Formula & Symmetry & Functional & Result \\
\hline
Cs4La3BiS8 & R-3m & r2SCAN shifted to the HSE06 gap with spin–orbit coupling & refractive index perpendicular to the c axis at 589 nm 2.50; refractive index along the c axis at 589 nm 2.33 \\
monoclinic SiAsH & Pm & r2SCAN+rVV10 shifted to the HSE06 gap & refractive index at 589 nm nearly normal to the bc plane 2.62; refractive index n_b at 589 nm 3.05; n at 589 nm along the indicatrix axis 3° from the crystallographic c axis 3.07 \\
triclinic Nd4Zr3O12 & P-1 & r2SCAN shifted to the HSE06 gap & n at 589 nm along the indicatrix axis 39° from the crystallographic c axis 2.02; real part of the refractive index at 589 nm with the electric field 36° off the a axis 2.05; principal refractive index at 589 nm (28° from b) 2.06 \\
C12H14CuN4O4 & P21 & r2SCAN+rVV10 shifted to the HSE06 gap & n at 589 nm along the indicatrix axis 44° from the crystallographic c axis 1.61; real part of the refractive index at 589 nm with the electric field 44° off the a axis 1.70; refractive index n_b at 589 nm 1.71 \\
triclinic C4H12N2O8P2Zn2 & P-1 & r2SCAN+rVV10 shifted to the HSE06 gap & principal refractive index at 589 nm (36° from b) 1.63; n at 589 nm along the indicatrix axis 52° from the crystallographic c axis 1.64; real part of the refractive index at 589 nm with the electric field 22° off the a axis 1.64 \\
rhombohedral TiV(PO4)3 & R3c & r2SCAN shifted to the HSE06 gap & refractive index perpendicular to the c axis at 589 nm 2.30; refractive index along the c axis at 589 nm 2.20 \\
trigonal NaCdCrCl6 & P-31c & r2SCAN+U+rVV10 shifted to the HSE06 gap & refractive index perpendicular to the c axis at 589 nm 1.88; refractive index along the c axis at 589 nm 1.85 \\
BaYCo4O7 & Cc & r2SCAN+U shifted to the HSE06 gap & real part of the refractive index at 589 nm with the electric field 16° off the a axis 2.06; refractive index n_b at 589 nm 2.21; n at 589 nm along the indicatrix axis 17° from the crystallographic c axis 2.23 \\
orthorhombic Ba8Mn8O23 & Amm2 & r2SCAN+U shifted to the HSE06 gap & a-axis refractive index at 589 nm 2.46; refractive index n_b at 589 nm 2.24; refractive index along the c axis at 589 nm 2.30 \\
trigonal NaBaCuF6 & P312 & r2SCAN shifted to the HSE06 gap & refractive index perpendicular to the c axis at 589 nm 1.53; refractive index along the c axis at 589 nm 1.54 \\
monoclinic Cs2PbSn2Se4 & C2/m & r2SCAN+rVV10 shifted to the HSE06 gap & n at 589 nm along the indicatrix axis 4° from the crystallographic c axis 2.76; refractive index at 589 nm nearly normal to the bc plane 2.93; refractive index n_b at 589 nm 4.61 \\
monoclinic CmV(PO4)2 & C2 & r2SCAN+U shifted to the HSE06 gap & refractive index n_b at 589 nm 1.77; n at 589 nm along the indicatrix axis 33° from the crystallographic c axis 1.80; real part of the refractive index at 589 nm with the electric field 36° off the a axis 1.86 \\
orthorhombic Na4Cd3Se5 & Pnma & r2SCAN+rVV10 shifted to the HSE06 gap & a-axis refractive index at 589 nm 2.61; refractive index n_b at 589 nm 2.61; refractive index along the c axis at 589 nm 2.58 \\
monoclinic KBiP4O12 & P21/c & r2SCAN shifted to the HSE06 gap with spin–orbit coupling & refractive index at 589 nm approximately along c* 1.70; refractive index n_b at 589 nm 1.72; real part of the refractive index at 589 nm with the electric field 10° off the a axis 1.72 \\
orthorhombic K2Sb(SO4)F3 & P212121 & r2SCAN shifted to the HSE06 gap & a-axis refractive index at 589 nm 1.62; refractive index n_b at 589 nm 1.58; refractive index along the c axis at 589 nm 1.62 \\
CsDySnI6 & P312 & r2SCAN+rVV10 shifted to the HSE06 gap & refractive index perpendicular to the c axis at 589 nm 2.22; refractive index along the c axis at 589 nm 2.13 \\
triclinic C12H24MnN10O8 & P-1 & r2SCAN+rVV10 shifted to the HSE06 gap & principal refractive index at 589 nm (44° from b) 1.47; n at 589 nm along the indicatrix axis 35° from the crystallographic c axis 1.73; real part of the refractive index at 589 nm with the electric field 27° off the a axis 1.83 \\
orthorhombic CsUNpO6 & Imma & r2SCAN shifted to the HSE06 gap & a-axis refractive index at 589 nm 2.08; refractive index n_b at 589 nm 2.02; refractive index along the c axis at 589 nm 2.04 \\
NaAgAl2Te4 & I-4 & r2SCAN+rVV10 shifted to the HSE06 gap & refractive index perpendicular to the c axis at 589 nm 2.77; refractive index along the c axis at 589 nm 2.72 \\
trigonal RbLiSeF6 & P312 & r2SCAN shifted to the HSE06 gap & refractive index perpendicular to the c axis at 589 nm 1.59; refractive index along the c axis at 589 nm 1.58 \\
monoclinic AcNbVO6 & C2 & r2SCAN+U shifted to the HSE06 gap & n at 589 nm along the indicatrix axis 26° from the crystallographic c axis 2.04; refractive index n_b at 589 nm 2.13; real part of the refractive index at 589 nm with the electric field 27° off the a axis 2.23 \\
tetragonal CoMnTeO6 & P42nm & r2SCAN+U shifted to the HSE06 gap & refractive index perpendicular to the c axis at 589 nm 3.23; refractive index along the c axis at 589 nm 3.58 \\
C2H4N4O & P21/c & r2SCAN+rVV10 shifted to the HSE06 gap & real part of the refractive index at 589 nm with the electric field 5° off the a axis 1.48; refractive index n_b at 589 nm 1.72; refractive index at 589 nm approximately along c* 2.00 \\
monoclinic Cs2Na2CeSe4 & C2/m & r2SCAN+rVV10 shifted to the HSE06 gap & n at 589 nm along the indicatrix axis 6° from the crystallographic c axis 2.40; refractive index at 589 nm nearly normal to the bc plane 2.77; refractive index n_b at 589 nm 3.08 \\